First-principles data

| crystal | symmetry | system | theory | me* [m_0] |
|---|---|---|---|---|
| HfTi3O8 | Cm | -2.25% biaxial strain in the (001) plane | DFT-PBE | 1.22 |